DFT results

amorphous HfO2 with 6.7 F per nm², reaction [C4H9S]* + Ru(tmm)(CO)3 → [C4H9S]Ru(tmm)(CO)2* + CO (Ru(tmm)(CO)3 = tricarbonyl(trimethylenemethane)ruthenium) at a full inhibitor layer of butanethiol (bound by BuSH + F* → C4H9S* + HF; 4.2 per nm²), 1.19 nm² cell, gas at 10 Pa by transition-state theory on HSE06-D3(BJ)//r2SCAN+rVV10 (remark: not checked against measurements; an unconfirmed saddle; one patch of a glass that a learned potential made; the slab has a lower form; with estimated vibrations) → Arrhenius activation energy at 250 °C, relative to the adsorbed state 2.32 eV, log10 of the surface reaction rate constant relative to the adsorbed state, k in s⁻¹, T = 250 °C -9.7, log10 of the backward rate constant (s⁻¹) at 250 °C 8.6, log10 of the probability of reaction per gas-surface collision at 250 °C -21.7
clean (110) surface of tungsten, reaction LaCp3 → C15H14La* + H* (by C-H scission; LaCp3 = tris(cyclopentadienyl)lanthanum) at a full inhibitor layer of butanethiol (bound by BuSH → C4H9S* + ½ H2; 6.1 per nm²), 1.48 nm² cell, gas at 10 Pa by transition-state theory on r2SCAN+rVV10 (remark: not checked against measurements; from a constrained structure, not a true saddle; the inhibitors move aside, over an unknown barrier; with estimated vibrations) → Arrhenius activation energy at 250 °C, relative to the adsorbed state 7.09 eV, log10 of the forward prefactor in s⁻¹ at 250 °C, with the adsorbed state as the initial state 11.0, log10 of the surface reaction rate constant relative to the adsorbed state, k in s⁻¹, T = 250 °C -57.2, log10 of the probability of reaction per gas-surface collision at 250 °C -69.9
bare C54-TiSi2(001), reaction Ru(C6H6)(chd) → C12H13Ru* + H* (by C-H scission; Ru(C6H6)(chd) = (benzene)(1,3-cyclohexadiene)ruthenium), 1.57 nm² cell, gas at 10 Pa by transition-state theory on r2SCAN+rVV10 (remark: this method missed its lab check on sticking probabilities; a higher saddle may lie on the way; the adsorbed molecule has a nearly broken bond; the slab has a lower form) → Arrhenius activation energy at 250 °C, relative to the adsorbed state 0.57 eV, log10 of the forward prefactor in s⁻¹ at 250 °C, with the adsorbed state as the initial state 14.1, log10 of the surface reaction rate constant relative to the adsorbed state, k in s⁻¹, T = 250 °C 8.6
methylated a-SiO2 representing SiOCH, with surface densities of 2.8 nm⁻² for Si-CH3 and 1.4 nm⁻² for OH, reaction O-H* + Ni(dmap)2 → O-Ni(dmap)* + Hdmap (Ni(dmap)2 = bis(1-dimethylamino-2-propoxo)nickel), 1.45 nm² cell, gas at 10 Pa by transition-state theory on rev-vdW-DF2//r2SCAN+rVV10 (remark: this method missed its lab check on sticking probabilities; a lower path may exist; a spin crossing wasn't calculated; its electronic state is in doubt; one patch of a glass that a learned potential made; the slab may have a lower form) → Arrhenius activation energy at 250 °C, relative to the adsorbed state 0.80 eV, log10 of the surface reaction rate constant relative to the adsorbed state, k in s⁻¹, T = 250 °C 6.3, log10 of the backward rate constant (s⁻¹) at 250 °C 12.9, log10 of the probability of reaction per gas-surface collision at 250 °C -3.5
Cu2O(100), 5.6 bridging OH per nm², as native-oxide model for Cu, with O-WCl4* from WCl5 + O-H* → O-WCl4* + HCl, reaction WCl4* + H2 → WHCl3* + HCl, 1.43 nm² cell, gas at 10 Pa by transition-state theory on optB88-vdW//r2SCAN+rVV10 (remark: not checked against measurements) → Arrhenius activation energy at 250 °C, relative to the adsorbed state 1.16 eV, log10 of the surface reaction rate constant relative to the adsorbed state, k in s⁻¹, T = 250 °C 2.0, log10 of the backward rate constant (s⁻¹) at 250 °C 9.9, Arrhenius activation energy for desorption of the gaseous product at 250 °C 0.38 eV, log10(k_des/s⁻¹) of the gaseous product at 250 °C 11.2, log10 of the probability of reaction per gas-surface collision at 250 °C -13.9
Si(100)-(2×1), with one NH2 and one H on each dimer, and every NH2 on the same side of the row, reaction Si-H* + RuO4 → Si-(RuO4·H)*, 1.18 nm² cell, gas at 10 Pa by transition-state theory on optB88-vdW//r2SCAN+rVV10 (remark: r2SCAN+rVV10 missed its lab check on sticking probabilities; a lower path may exist; a lower, reacted state exists; an electron probably moves on adsorption) → Arrhenius activation energy at 250 °C, relative to the adsorbed state 0.08 eV, log10 of the surface reaction rate constant relative to the adsorbed state, k in s⁻¹, T = 250 °C 11.3
amorphous MoO3 with 4.1 OH/nm² (model of the native oxide on Mo), reaction [C2H5O]* + MoO2Cl2 → Cl* + [C2H5O]MoO2Cl at a full inhibitor layer of ethanol (bound by EtOH + OH* → C2H5O* + H2O; 3.4 per nm²), less one molecule per cell,, 1.46 nm² cell, gas at 10 Pa by transition-state theory on rev-vdW-DF2//r2SCAN+rVV10 (remark: not checked against measurements; from a constrained structure, not a true saddle; one patch of a glass that a learned potential made; the constraint may raise the top; the products lie above the transition state; with estimated vibrations) → Arrhenius activation energy at 400 °C, relative to the adsorbed state 0.62 eV, log10 of the surface reaction rate constant relative to the adsorbed state, k in s⁻¹, T = 400 °C 8.6, log10 of the probability of reaction per gas-surface collision at 400 °C -4.6
molybdenum (110) surface with an ordered (2×1) oxygen adlayer in three-fold hollows at half-monolayer coverage, reaction MoCl5 → MoCl4* + Cl* at a full inhibitor layer of butanethiol (bound by BuSH → C4H9S* + ½ H2; 5.0 per nm²), less one molecule per cell,, 1.82 nm² cell, gas at 10 Pa by transition-state theory on optB88-vdW//r2SCAN+rVV10 (remark: not checked against measurements; an unconfirmed saddle; each molecule is taken to wait as the bound ion; the adsorbed precursor is ionized, so this holds only at about one per cell; the reference layer relaxed to a lower form; with estimated vibrations) → Arrhenius activation energy at 400 °C, relative to the adsorbed state 0.26 eV, log10 of the surface reaction rate constant relative to the adsorbed state, k in s⁻¹, T = 400 °C 10.4, log10 of the site-normalized forward reaction rate in s⁻¹ at 400 °C, treating the reaction as irreversible 4.1
clean (111) surface of copper, reaction Ru(EtCp)2 → C14H17Ru* + H* (by C-H scission; Ru(EtCp)2 = bis(ethylcyclopentadienyl)ruthenium) at a full inhibitor layer of butanoic acid (bound by nPrCOOH → C4H7O2* + ½ H2; 6.1 per nm²), less one molecule per cell,, 1.48 nm² cell, gas at 10 Pa by transition-state theory on optB88-vdW//r2SCAN+rVV10 (remark: not checked against measurements; an unconfirmed saddle; the inhibitors move aside, over an unknown barrier; with estimated vibrations) → Arrhenius activation energy at 250 °C, relative to the adsorbed state 2.17 eV, log10 of the surface reaction rate constant relative to the adsorbed state, k in s⁻¹, T = 250 °C -7.0, log10 of the backward rate constant (s⁻¹) at 250 °C 9.4, log10 of the probability of reaction per gas-surface collision at 250 °C -19.1
Si0.5Ge0.5(100):OH,H with OH on Si and H on Ge in each dimer, alternating sides along the row, reaction Ge-H* + Ru(EtCp)2 → Ge-Ru(EtCp)* + EtCpH (Ru(EtCp)2 = bis(ethylcyclopentadienyl)ruthenium) at a full inhibitor layer of (dimethylamino)trimethylsilane (bound by SiMe3(NMe2) + H* → SiC3H9* + C2H7N; 3.3 per nm²), 1.22 nm² cell, gas at 10 Pa by transition-state theory on ωB97M-V//r2SCAN+rVV10 (remark: not checked against measurements; a structure isn't fully relaxed; from a constrained structure, not a true saddle; one random arrangement of the alloy; with estimated vibrations) → Arrhenius activation energy at 250 °C, relative to the adsorbed state 6.71 eV, log10 of the surface reaction rate constant relative to the adsorbed state, k in s⁻¹, T = 250 °C -51.2, log10 of the probability of reaction per gas-surface collision at 250 °C -64.3
clean (100)-oriented TiN surface, reaction Ru(chd)(CO)3 → Ru(chd)(CO)2* + CO* (Ru(chd)(CO)3 = tricarbonyl(1,3-cyclohexadiene)ruthenium) at a full inhibitor layer of 3-hexyne (bound by hexyne → C6H9* + ½ H2; 2.8 per nm²), 1.78 nm² cell, gas at 10 Pa by transition-state theory on rev-vdW-DF2//r2SCAN+rVV10 (remark: not checked against measurements; from a constrained structure, not a true saddle; with estimated vibrations) → Arrhenius activation energy at 250 °C, relative to the adsorbed state 1.35 eV, log10 of the surface reaction rate constant relative to the adsorbed state, k in s⁻¹, T = 250 °C 0.1, log10 of the backward rate constant (s⁻¹) at 250 °C 11.2, log10 of the site-normalized forward reaction rate in s⁻¹ at 250 °C, treating the reaction as irreversible -11.9
hydroxylated hexagonal La2O3(0001), with 10.0 OH per nm², reaction O-H* + HfCl4 → O-HfCl3* + HCl at a full inhibitor layer of butanethiol (bound by BuSH + OH* → C4H9S* + H2O; 5.8 per nm²), less one molecule per cell,, 1.20 nm² cell, gas at 10 Pa by transition-state theory on HSE06-D3(BJ)//r2SCAN+rVV10 (remark: not checked against measurements; from a constrained structure, not a true saddle; the slab has a lower form; the surface has many forms, and lower ones may exist; the true top may be higher; with estimated vibrations) → Arrhenius activation energy at 250 °C, relative to the adsorbed state 0.26 eV, log10 of the surface reaction rate constant relative to the adsorbed state, k in s⁻¹, T = 250 °C 9.7, log10 of the probability of reaction per gas-surface collision at 250 °C -1.5
a-Si3N4 with 4.3 NH2/nm² and 4.3 NH/nm², reaction CCTBA → Co2(CO)5(C6H10)* + CO (CCTBA = dicobalt hexacarbonyl tert-butylacetylene), 1.16 nm² cell, gas at 10 Pa by transition-state theory on rev-vdW-DF2//r2SCAN+rVV10 (remark: this method missed its lab check on sticking probabilities; a lower, reacted state exists; its edge-sharing tetrahedra may be unusually reactive; one patch of a glass that a learned potential made; the adsorbed and transition states count from slightly different forms of the surface; the reference surface relaxed to a lower form; the slab has a lower form) → Arrhenius activation energy at 250 °C, relative to the adsorbed state 1.35 eV, log10 of the surface reaction rate constant relative to the adsorbed state, k in s⁻¹, T = 250 °C 1.6
bare Ge(100), with buckled dimers (p(2×2)), reaction Ge2H6 → GeH2(GeH3)* + H*, 1.28 nm² cell, gas at 10 Pa by transition-state theory on rev-vdW-DF2//r2SCAN+rVV10 (remark: this method missed its lab check on sticking probabilities; a lower path may exist) → Arrhenius activation energy at 250 °C, relative to the adsorbed state 0.41 eV, log10 of the surface reaction rate constant relative to the adsorbed state, k in s⁻¹, T = 250 °C 7.8, log10 of the backward rate constant (s⁻¹) at 250 °C 0.1, log10 of the site-normalized forward reaction rate in s⁻¹ at 250 °C, treating the reaction as irreversible 0.1
amorphous Al2O3 surface bearing 7.2 OH groups per nm², reaction O-H* + Si3H8 → O-SiH2(SiH3)* + SiH4, 1.11 nm² cell, gas at 10 Pa by transition-state theory on rev-vdW-DF2//r2SCAN+rVV10 (remark: this method missed its lab check on sticking probabilities; includes a surface proton's move; one patch of a glass that a learned potential made; other bonds change too; the slab has a lower form; with estimated vibrations) → Arrhenius activation energy at 250 °C, relative to the adsorbed state 1.04 eV
bare cubic TaN(100), distorted, reaction Mo(PhEt)2 → C16H19Mo* + H* (by C-H scission, on the surface's metal atoms; Mo(PhEt)2 = bis(ethylbenzene)molybdenum), 1.54 nm² cell, gas at 10 Pa by transition-state theory on optB88-vdW//r2SCAN+rVV10 (remark: r2SCAN+rVV10 missed its lab check on sticking probabilities; a higher saddle may lie on the way; a structure isn't fully relaxed; its electronic state is in doubt; the adsorbed molecule has a nearly broken bond; the ideal slab's distortion is peculiar to this cell) → Arrhenius activation energy at 250 °C, relative to the adsorbed state 0.43 eV, log10 of the surface reaction rate constant relative to the adsorbed state, k in s⁻¹, T = 250 °C 9.7
clean (0001) surface of ruthenium, reaction CoCp2 → C10H9Co* + H* (by C-H scission; CoCp2 = bis(cyclopentadienyl)cobalt) at a full inhibitor layer of acetylacetone (enol) (bound by Hacac → C5H7O2* + ½ H2; 2.5 per nm²), less one molecule per cell,, 1.57 nm² cell, gas at 10 Pa by transition-state theory on rev-vdW-DF2//r2SCAN+rVV10 (remark: not checked against measurements; with estimated vibrations) → Arrhenius activation energy at 250 °C, relative to the adsorbed state 0.05 eV, log10 of the surface reaction rate constant relative to the adsorbed state, k in s⁻¹, T = 250 °C 11.2, log10 of the backward rate constant (s⁻¹) at 250 °C 10.5, log10 of the probability of reaction per gas-surface collision at 250 °C 0.0
hydroxylated monoclinic ZrO2(-111), with 4.5 bridging OH per nm², carrying the product of Ru(acac)2(CO)2 → Ru(acac)(CO)2* + acac*, reaction Ru(acac)(CO)2* + H2 → RuH(CO)2* + Hacac, 1.33 nm² cell, gas at 10 Pa by transition-state theory on r2SCAN+rVV10 (remark: not checked against measurements; a higher saddle may lie on the way; the precursor's own reaction is doubtful) → Arrhenius activation energy at 250 °C, relative to the adsorbed state 1.33 eV, log10 of the forward prefactor in s⁻¹ at 250 °C, with the adsorbed state as the initial state 10.3, log10 of the surface reaction rate constant relative to the adsorbed state, k in s⁻¹, T = 250 °C -2.5, log10 of the backward rate constant (s⁻¹) at 250 °C 12.9, log10 of the probability of reaction per gas-surface collision at 250 °C -15.3
clean (111) surface of platinum, reaction Hf(MeCp)2Me(OMe) → Hf(MeCp)2(OMe)* + Me* (Hf(MeCp)2Me(OMe) = methoxo(methyl)bis(methylcyclopentadienyl)hafnium), 1.07 nm² cell, gas at 10 Pa by transition-state theory on rev-vdW-DF2//r2SCAN+rVV10 (remark: this method missed its lab check on sticking probabilities; a higher saddle may lie on the way; an approximate top, which may be no true saddle; its electronic state is in doubt; the saddle may be that of another motion; with estimated vibrations) → Arrhenius activation energy at 250 °C, relative to the adsorbed state 0.32 eV, log10 of the surface reaction rate constant relative to the adsorbed state, k in s⁻¹, T = 250 °C 10.0, log10 of the backward rate constant (s⁻¹) at 250 °C -4.2, log10 of the probability of reaction per gas-surface collision at 250 °C 0.0
non-crystalline RuO2 skin on Ru(0001) carrying 3.8 OH groups per nm² (native oxide of ruthenium, modelled), reaction C4H12NOSi* + H2 → C4H13NOSi + H* at a full inhibitor layer of bis(dimethylamino)dimethylsilane (bound by SiMe2(NMe2)2 + H* → SiC4H12N* + C2H7N; 1.9 per nm²), 1.57 nm² cell, gas at 10 Pa by transition-state theory on rev-vdW-DF2//r2SCAN+rVV10 (remark: r2SCAN+rVV10 missed its lab check on layers' densities and losses; its electronic state is in doubt; one patch of a glass that a learned potential made; the reference surface relaxed to a lower form; the surface rearranged as it relaxed) → Arrhenius activation energy at 250 °C, relative to the adsorbed state 0.28 eV, log10 of the surface reaction rate constant relative to the adsorbed state, k in s⁻¹, T = 250 °C 9.0, log10 of the backward rate constant (s⁻¹) at 250 °C 6.9, Arrhenius activation energy for desorption of the gaseous product at 250 °C 1.21 eV, log10(k_des/s⁻¹) of the gaseous product at 250 °C 7.6, log10 of the probability of reaction per gas-surface collision at 250 °C -4.5
clean (0001) surface of cobalt, reaction CoCp2 → C10H9Co* + H* (by C-H scission; CoCp2 = bis(cyclopentadienyl)cobalt) at a full inhibitor layer of butanethiol (bound by BuSH → C4H9S* + ½ H2; 6.1 per nm²), less one molecule per cell,, 1.47 nm² cell, gas at 10 Pa by transition-state theory on rev-vdW-DF2//r2SCAN+rVV10 (remark: not checked against measurements; a higher saddle may lie on the way; an unconfirmed saddle; its electronic state is in doubt; with estimated vibrations) → Arrhenius activation energy at 250 °C, relative to the adsorbed state 1.20 eV, log10 of the surface reaction rate constant relative to the adsorbed state, k in s⁻¹, T = 250 °C -0.4
OH-covered wurtzite CoO(0001) (5.7 bridging OH/nm²) as a model for the native oxide on Co, reaction [C2H5O]* + Hf(NMe2)4 → NMe2* + [C2H5O]Hf(NMe2)3 (Hf(NMe2)4 = tetrakis(dimethylamido)hafnium) at a full inhibitor layer of ethanol (bound by EtOH + OH* → C2H5O* + H2O; 5.7 per nm²), 1.40 nm² cell, gas at 10 Pa by transition-state theory on HSE06-D3(BJ)//r2SCAN+rVV10 (remark: not checked against measurements; an unconfirmed saddle; with estimated vibrations) → Arrhenius activation energy at 250 °C, relative to the adsorbed state 2.09 eV, log10 of the surface reaction rate constant relative to the adsorbed state, k in s⁻¹, T = 250 °C -10.2, log10 of the probability of reaction per gas-surface collision at 250 °C -23.8
amorphous TiO2 with an OH density of 4.1 per nm², holding the product of O-H* + MoO2Br2 → O-MoO2Br* + HBr, reaction MoO2Br* + H2 → MoHO2* + HBr, 1.46 nm² cell, gas at 10 Pa by transition-state theory on ωB97M-V//r2SCAN+rVV10 (remark: not checked against measurements; one patch of a glass that a learned potential made; the precursor's own reaction is doubtful) → Arrhenius activation energy at 250 °C, relative to the adsorbed state 1.34 eV, log10 of the surface reaction rate constant relative to the adsorbed state, k in s⁻¹, T = 250 °C -3.2, log10 of the backward rate constant (s⁻¹) at 250 °C 6.0, Arrhenius activation energy for desorption of the gaseous product at 250 °C 0.30 eV, log10(k_des/s⁻¹) of the gaseous product at 250 °C 12.0, log10 of the probability of reaction per gas-surface collision at 250 °C -15.5